| Formula | Space group | System | Theory | Remark | Formation enthalpy [eV] |
|---|---|---|---|---|---|
| tetragonal In2GaAlN4 | P-42m | neutral Al-on-Ga antisite, 32-atom cell, chemical potentials of the pure elements | TPSS | doubtful: it includes the strain energy of another functional's geometry | -1.93 |
| orthorhombic La2Pd4InAl3 | C222 | neutral Pd-site vacancy (site 2 of 3), 30-atom cell, chemical potentials of the pure elements | r²SCAN+SOC | doubtful: it includes the strain energy of another functional's geometry | 1.73 |
| Mg4IrRhSn2 | P-6m2 | neutral Rh-on-Mg antisite (next to 1 Ir, 4 Mg, 3 Rh and 3 Sn), 32-atom cell, from the pure elements | DFT (PBEsol) | doubtful | 0.44 |
| Ti2Ru2NiAl | P3m1 | neutral Al-on-Ti antisite (next to 3 Al, 3 Ni, 5 Ru and 3 Ti), 36-atom cell, from the pure elements | DFT (PBEsol) | - | -0.37 |
| monoclinic divanadium pentoxide | Cc | neutral He in an interstitial position, V-rich environment, 28 atoms per supercell | HSE06 hybrid DFT | doubtful: it includes the strain energy of another functional's geometry | 0.06 |
| rhombohedral Nb3W4 | R3 | neutral W-on-Nb antisite, Nb-rich environment, 35 atoms per supercell | HSE06 hybrid DFT | doubtful: it includes the strain energy of another functional's geometry | -0.01 |
| orthorhombic Cs2PdSeTe | Imm2 | neutral Cu in an interstitial position, 35-atom cell, chemical potentials of the pure elements | N12 | doubtful: it includes the strain energy of another functional's geometry | 1.75 |
| TaNb2W5 | I4/mmm | neutral Nb vacancy, 32-atom cell, from the pure elements | r2SCAN meta-GGA | - | 5.24 |